Compound & Symmetry & System & Functional & Remark & Seebeck coefficient (1e+18 cm⁻³ doping, 900 K) [μV/K] & Seebeck coefficient (1e+19 cm⁻³ doping, 900 K) [μV/K] & Seebeck coefficient (1e+20 cm⁻³ doping, 900 K) [μV/K] & Seebeck coefficient (1e+21 cm⁻³ doping, 900 K) [μV/K] \\
\hline
Ta3Ru5B2 & P4/mbm & electrons & r²SCAN+SOC & The undoped crystal's own electrons and holes change the coefficient by 10 μV/K or more up to 10²¹ per cm³ at 300 K, up to 10²¹ at 600 K and up to 10²¹ at 900 K, and the second set's often at heavier doping and lower temperature too. Those values hang on the overlap, and on giving electrons and holes the same relaxation time. r2SCAN can close a real gap. HSE06 gives these bands no gap & -7 & -7 & -8 & -11 \\